RbIrNbO6 (Cm) by hybrid DFT (HSE06) -> calculated band gap 1.5 eV
CsAlSe$_2$ (C2/c) by evGW0 -> calculated band gap 5.0 eV
TlTiS$_2$ (0001) (P6$_3$/mmc) by DFT (r2SCAN) -> surface energy 0.2 J/m²
Sr$_3$Nb$_4$O$_8$Te (P2$_1$/m), temperature: 300 by Boltzmann equation in PET-MAD, on a structure that the potential relaxed and DFT didn't -> share of the lattice thermal conductivity that is tunnelling between modes at 300 K by the Boltzmann equation in a learned potential 3.37 %, share of the heat-carrying phonons' scattering that is by four-phonon collisions at 300 K by the Boltzmann equation in a learned potential 5.0 %, free path beyond which half of the heat is carried at 300 K by the Boltzmann equation in a learned potential 19.4 nm, lattice thermal conductivity along a at 300 K by the Boltzmann equation in a learned potential 10.97 W/(m K), lattice thermal conductivity along b at 300 K by the Boltzmann equation in a learned potential 9.74 W/(m K), lattice thermal conductivity along c at 300 K by the Boltzmann equation in a learned potential 2.79 W/(m K)